compound	space group	case	functional	result
Cu2CdGeSeTe3	Cm	+1.5% (001) biaxial strain	SG4	electronic density of states near the Fermi level (within about 0.2 eV) 0.047 states/eV per atom; strain energy 2.027 meV per atom; mean in-plane normal stress in the tension-positive convention 0.838 GPa
ordered Cu3In0.5Ga0.5	P-6m2	-	DFT (LDA)	electronic density of states near the Fermi level (within about 0.2 eV) 0.312 states/eV per atom
Ti5Al	Cmmm	-	WC	electronic density of states near the Fermi level (within about 0.2 eV) 1.309 states/eV per atom
Cu2AuZn3	P4/mmm	-	DFT-PBEsol	electronic density of states near the Fermi level (within about 0.2 eV) 0.249 states/eV per atom; ħω_p (directional average) 8.626 eV; in-plane Drude plasma frequency 8.769 eV; free-carrier plasma energy in the c direction 8.334 eV; directionally averaged resistivity–mean free path product 8.380 10⁻¹⁶ Ω m²; basal-plane ρλ 7.992 10⁻¹⁶ Ω m²
YFe2Ga2C	P4/mmm	+3% biaxial strain parallel to (001), zero out-of-plane strain	DFT (r2SCAN)	electronic density of states near the Fermi level (within about 0.2 eV) 0.585 states/eV per atom; strain energy 32.67 meV per atom; mean in-plane normal stress in the tension-positive convention 11.97 GPa
rhombohedral perovskite LaCuO3	-	under uniaxial strain of +2.4% in the [0001] direction, other dimensions fixed	mBEEF	electronic density of states near the Fermi level (within about 0.2 eV) 0.267 states/eV per atom; strain energy 3.127 meV per atom; stress along the uniaxial loading direction (positive for tension) 5.393 GPa
Bi2ScInO	P4/mmm	-	DFT (r2SCAN)	electronic density of states near the Fermi level (within about 0.2 eV) 0.440 states/eV per atom
TiIr4Al5	P4/mmm	-	DFT-PBEsol	electronic density of states near the Fermi level (within about 0.2 eV) 0.295 states/eV per atom; arithmetic mean of the Voigt and Reuss shear moduli 106.5 GPa; Young's modulus (Voigt–Reuss–Hill average) 270.9 GPa; C11 368.3 GPa; C12 112.2 GPa; C13 155.5 GPa
ZrAgGa	P-6m2	-	DFT (r2SCAN)	electronic density of states near the Fermi level (within about 0.2 eV) 0.595 states/eV per atom; average Fermi velocity 4.094 10⁵ m/s; ħω_p (directional average) 4.030 eV; in-plane Drude plasma frequency 3.255 eV; free-carrier plasma energy in the c direction 5.248 eV; directionally averaged resistivity–mean free path product 14.51 10⁻¹⁶ Ω m²
Ga2Se2Te	Immm	cell parameters taken from Sc2Se2Te	DFT (LDA)	electronic density of states near the Fermi level (within about 0.2 eV) 0.736 states/eV per atom
Sn3Si6C	Imm2	-	DFT-PBEsol	electronic density of states near the Fermi level (within about 0.2 eV) 0.134 states/eV per atom; arithmetic mean of the Voigt and Reuss shear moduli 41.13 GPa; Young's modulus (Voigt–Reuss–Hill average) 105.4 GPa; isotropic Poisson ratio (VRH) 0.281; Vickers hardness (empirical model) 6.211 GPa; aggregate compressional wave velocity V_P 5.712 km s⁻¹
Y2CuAl	Fm-3m	-	LAK	electronic density of states near the Fermi level (within about 0.2 eV) 0.598 states/eV per atom; average Fermi velocity 3.568 10⁵ m/s